Computed values

Within SCAN+rVV10, the neutral carbon vacancy (site 1 of 2) in zirconium niobium carbide (ZrNb2C3) in No. 71 (supercell of 30 atoms) is found to have an average DOS within approximately ±0.4 eV of the Fermi level of 0.300 states/eV per atom.
a (1 1 0)-oriented Cu2SnSSe2 surface in No. 36 (5.9 Å thick) was studied in HSE06, where its calculated minimum vertical band gap equals 1.541 eV.
The neutral sodium vacancy (site 1 of 2) in sodium cadmium tin oxide (Na2CdSnO4) in No. 10 (supercell of 32 atoms) was studied in HLE17, where its total spin moment per cell equals 1.006 Bohr magnetons and its maximum local spin moment equals 0.117 Bohr magnetons.
Within PET-OMat-S (machine-learned potential), Sr3RhC3P2N in No. 6 is found to have a VRH shear modulus G of 14.87 GPa, an aggregate Young's modulus Y (VRH) of 38.45 GPa, a VRH Poisson's ratio of 0.293, a speed of sound (longitudinal, polycrystalline) of 3.744 km/s, a transverse wave speed cT in a polycrystalline solid of 2.026 km/s and a θD from the mean sound velocity of 240.6 K.
Within LDA, a 2D sheet of beta-indium(II) selenide in No. 194 (1 layer thick) is found to have a cleavage energy Ecl of 0.16 J/m².
Within HSE06, an antimony dopant on a selenium site in ordered GeS0.5Se0.5 in No. 156 (1 of 9 replaced) is found to have an average DOS within approximately ±0.4 eV of the Fermi level of 0.082 states/eV per atom.
Within PET-MAD-S 1.6 (machine-learned potential), an aluminum dopant on a silicon site (next to 4 Ir and 1 Si) in lanthanum iridium rhodium silicide (La2Ir3RhSi4) in No. 21 (1 of 12 replaced) is found to have a substitution energy E_sub of 0.33 eV.
Within r2SCAN, Sr2TeBr2 in No. 166 (remark: doubtful: it includes the strain energy of another functional's geometry) is found to have a formation energy from the elements of -2.32 eV per atom.
Within MACE-MPA-0 (machine-learned potential), ordered ZnS0.8Te0.2 in No. 82 is found to have a bulk elastic modulus of 62 GPa.
A 2D sheet of ordered WSe0.5Te1.5 in No. 6 (4 layers thick) was studied in rVV10, where its cleavage energy Ecl equals 0.43 J/m².
Within HSE12s, the (1 0 0) facet of zirconium indium telluride (ZrInTe) in No. 139 (8.0 Å thick) is found to have a calculated electronic band gap of 0.00 eV.
A niobium dopant on a zirconium site in Sc-Zr-Bi compound ScZrBi in No. 139 (1 of 10 replaced) was studied in r2SCAN, where its length of lattice vector a equals 4.228 angstrom, its c-axis lattice parameter equals 16.15 angstrom, its avg. dopant–NN distance (12 neighbors) equals 3.156 angstrom and its ΔV_atom/V_atom equals -0.742 %.
W substituting for Cu in CuO in P42/mmc (1 in 16) was studied in r2SCAN, where its average DOS within approximately ±0.4 eV of the Fermi level equals 0.643 states/eV per atom.
Within PBEsol, calcium nickel nitride (Ca2NiN2) in No. 139 (remark: doubtful: it relaxed to a cell whose proportions differ from the given one's by over 8%) is found to have a calculated electronic gap between occupied and empty levels of 0.141 eV.
Within HSE06, the (001) surface of GaTaO4 in C2/m (6.4 Å film) is found to have a surface energy of 0.42 J/m².
The (1 0 0) facet of Ca-Pt-Pd-Ga compound CaPtPdGa2 in No. 129 (4.1 Å thick) was studied in LDA, where its average DOS within approximately ±0.2 eV of the Fermi level equals 0.467 states/eV per atom.
Within r2SCAN, palladium rhodium selenide (PdRh2Se4) in No. 227 is found to have a length of lattice vector a of 10.40 angstrom.
Within r2SCAN+D3(BJ), a sheet of AuAsTe in Pca21 (1 layer) is found to have a calculated minimum vertical band gap of 0.909 eV.
Within r2SCAN, a barium dopant on a potassium site in KV3O8 (potassium trivanadate) in No. 11 (1 of 4 replaced) is found to have a length of lattice vector a of 4.984 angstrom, a lattice parameter b of 8.380 angstrom, a c-axis lattice parameter of 7.614 angstrom, an avg. dopant–NN distance (6 neighbors) of 2.839 angstrom and a ΔV_atom/V_atom of -1.627 %.
The (11-20) facet of barium calcium nickel germanide (BaCaNi4Ge2) in No. 187 (8.1 Å thick) was studied in r2SCAN+rVV10 (remark: doubtful), where its average DOS within approximately ±0.2 eV of the Fermi level equals 0.759 states/eV per atom.
Within PBEsol, the Co-Cu-Ir-Al compound Co8CuIrAl10 in No. 10 is found to have an average DOS within approximately ±0.4 eV of the Fermi level of 0.477 states/eV per atom and a mixing energy relative to Co4CuAl5 and Co4IrAl5 in the R-3m structure of -0.930 meV/atom.
Within SevenNet-l3i5 (machine-learned potential), P substituting for Si in Al2SiSe in I-42d (1 in 8) is found to have a substitution energy E_sub of -1.48 eV.
A 2D sheet of strontium magnesium iodide (SrMg2I6) in No. 12 (1 layer thick) was studied in mTASK, where its EA equals 1.00 eV.
The neutral scandium vacancy (next to 3 C) in Sc8C3Se4O in No. 166 (supercell of 32 atoms) was studied in r2SCAN, where its average outward displacement of the defect's nearest neighbors equals 0.133 angstrom and its largest host-atom relaxation distance equals 0.148 angstrom.